- monoclinic CdCuGaS$_{3}$ (Cm): r2SCAN vibrational Helmholtz free energy at 50 K 36 meV/atom, vibrational Helmholtz free energy at 100 K 32 meV/atom, vibrational Helmholtz free energy at 200 K 13 meV/atom, vibrational Helmholtz free energy at 298 K -15 meV/atom, vibrational Helmholtz free energy at 600 K -145 meV/atom, vibrational Helmholtz free energy at 1000 K -375 meV/atom
- hexagonal NaNbSe$_{2}$ (P6$_{3}$/mmc): r2SCAN vibrational Helmholtz free energy at 50 K 33 meV/atom, vibrational Helmholtz free energy at 100 K 30 meV/atom, vibrational Helmholtz free energy at 200 K 14 meV/atom, vibrational Helmholtz free energy at 298 K -13 meV/atom, vibrational Helmholtz free energy at 600 K -139 meV/atom, vibrational Helmholtz free energy at 1000 K -365 meV/atom
- orthorhombic Li$_{6}$Nb$_{2}$O$_{11}$Sr$_{3}$ (Pmma): r2SCAN vibrational Helmholtz free energy at 50 K 66 meV/atom, vibrational Helmholtz free energy at 100 K 64 meV/atom, vibrational Helmholtz free energy at 200 K 56 meV/atom, vibrational Helmholtz free energy at 298 K 41 meV/atom, vibrational Helmholtz free energy at 600 K -43 meV/atom, vibrational Helmholtz free energy at 1000 K -210 meV/atom
- M'-erbium tantalate: r2SCAN vibrational Helmholtz free energy at 50 K 68 meV/atom, vibrational Helmholtz free energy at 100 K 66 meV/atom, vibrational Helmholtz free energy at 200 K 56 meV/atom, vibrational Helmholtz free energy at 298 K 39 meV/atom, vibrational Helmholtz free energy at 600 K -49 meV/atom, vibrational Helmholtz free energy at 1000 K -220 meV/atom
- BaNbO2N (P4mm): r2SCAN vibrational Helmholtz free energy at 50 K 59 meV/atom, vibrational Helmholtz free energy at 100 K 57 meV/atom, vibrational Helmholtz free energy at 200 K 46 meV/atom, vibrational Helmholtz free energy at 298 K 26 meV/atom, vibrational Helmholtz free energy at 600 K -72 meV/atom, vibrational Helmholtz free energy at 1000 K -258 meV/atom
- B3 zinc oxide: r2SCAN vibrational Helmholtz free energy at 50 K 59 meV/atom, vibrational Helmholtz free energy at 100 K 57 meV/atom, vibrational Helmholtz free energy at 200 K 46 meV/atom, vibrational Helmholtz free energy at 298 K 27 meV/atom, vibrational Helmholtz free energy at 600 K -68 meV/atom, vibrational Helmholtz free energy at 1000 K -251 meV/atom
- spinel MnS$_{4}$Sc$_{2}$: r2SCAN vibrational Helmholtz free energy at 50 K 41 meV/atom, vibrational Helmholtz free energy at 100 K 38 meV/atom, vibrational Helmholtz free energy at 200 K 25 meV/atom, vibrational Helmholtz free energy at 298 K 1 meV/atom, vibrational Helmholtz free energy at 600 K -112 meV/atom, vibrational Helmholtz free energy at 1000 K -321 meV/atom
- 2H-copper scandium oxide (P6$_{3}$/mmc): r2SCAN vibrational Helmholtz free energy at 50 K 62 meV/atom, vibrational Helmholtz free energy at 100 K 60 meV/atom, vibrational Helmholtz free energy at 200 K 49 meV/atom, vibrational Helmholtz free energy at 298 K 30 meV/atom, vibrational Helmholtz free energy at 600 K -63 meV/atom, vibrational Helmholtz free energy at 1000 K -243 meV/atom
- hexagonal O$_{13}$Sr$_{5}$V$_{3}$ (P6$_{3}$/m): r2SCAN vibrational Helmholtz free energy at 50 K 63 meV/atom, vibrational Helmholtz free energy at 100 K 60 meV/atom, vibrational Helmholtz free energy at 200 K 48 meV/atom, vibrational Helmholtz free energy at 298 K 27 meV/atom, vibrational Helmholtz free energy at 600 K -73 meV/atom, vibrational Helmholtz free energy at 1000 K -262 meV/atom
- VW4Se10 (R3m): r2SCAN+rVV10 vibrational Helmholtz free energy at 50 K 35 meV/atom, vibrational Helmholtz free energy at 100 K 32 meV/atom, vibrational Helmholtz free energy at 200 K 16 meV/atom, vibrational Helmholtz free energy at 298 K -11 meV/atom, vibrational Helmholtz free energy at 600 K -135 meV/atom, vibrational Helmholtz free energy at 1000 K -359 meV/atom
- kukharenkoite Ba$_{2}$C$_{3}$CeFO$_{9}$: r2SCAN+U vibrational Helmholtz free energy at 50 K 92 meV/atom, vibrational Helmholtz free energy at 100 K 90 meV/atom, vibrational Helmholtz free energy at 200 K 79 meV/atom, vibrational Helmholtz free energy at 298 K 60 meV/atom, vibrational Helmholtz free energy at 600 K -29 meV/atom, vibrational Helmholtz free energy at 1000 K -197 meV/atom
- orthorhombic AgCuIn$_{2}$S$_{8}$Sn$_{2}$ (Imm2): r2SCAN vibrational Helmholtz free energy at 50 K 35 meV/atom, vibrational Helmholtz free energy at 100 K 31 meV/atom, vibrational Helmholtz free energy at 200 K 13 meV/atom, vibrational Helmholtz free energy at 298 K -16 meV/atom, vibrational Helmholtz free energy at 600 K -146 meV/atom, vibrational Helmholtz free energy at 1000 K -376 meV/atom